With GGA-PBEsol, we obtain for As substituting for Al (next to 2 Al and 10 Pt) in Pt<sub>5</sub>Al<sub>3</sub> [Pbam, orthorhombic] (sublattice concentration 1/12) a substitution energy of 2.78 eV.
Calculations on Mn substituting for Cu in Pt<sub>7</sub>Cu<sub>2</sub> [P-31m, trigonal] (sublattice concentration 1/6) with r²SCAN yield a substitution energy of -1.51 eV.
With r²SCAN, we obtain for Sn substituting for Ga in AgCu2GaS4 [I-42m] (1 in 4) a substitution energy of 0.51 eV.
Calculations on Mg substituting for In in InGaSSe [P2/m, monoclinic] (sublattice concentration 1/8) with GGA-PBEsol yield a substitution energy of -0.20 eV.
Calculations on Al substituting for Ge (site 7 of 7) in ordered Ge<sub>0.875</sub>Si<sub>0.125</sub> [Pm, monoclinic] (sublattice concentration 1/28) with r²SCAN yield a substitution energy of 0.29 eV.
Calculations on Ga substituting for Cd in Sr<sub>2</sub>CdO<sub>3</sub> [Imm2, orthorhombic] (sublattice concentration 1/5) with r²SCAN (remark: doubtful: it includes the strain energy of another functional's geometry) yield a substitution energy of -0.47 eV.
Calculations on P substituting for Se in stannite copper cadmium tin selenide (sublattice concentration 1/16) with PET-MAD-S 1.6+D3(BJ) (machine-learned potential) yield a substitution energy of 0.94 eV.
Calculations on Zn substituting for Si in La<sub>2</sub>Ni<sub>2</sub>GeSi [P4mm, tetragonal] (sublattice concentration 1/4) with PET-OMAD-S (machine-learned potential) yield a substitution energy of 1.07 eV.